Q: What does DFT (PBE) give for Co3Ag [Pmmm, orthorhombic] ((001) plane strained biaxially by +3%)?
A: The DOS near E_F (about ±0.2 eV) is 1.044 states/eV per atom, the ⟨v_F⟩ is 2.950 10⁵ m/s, the spin polarisation near the Fermi level is -70.91 % and the maximum spin magnetic moment on a single atom is 1.751 μB.

Q: What does DFT (PBEsol) give for Hf2RuNi [P4/mmm, tetragonal]?
A: The DOS near E_F (about ±0.2 eV) is 0.694 states/eV per atom and the ⟨v_F⟩ is 4.103 10⁵ m/s.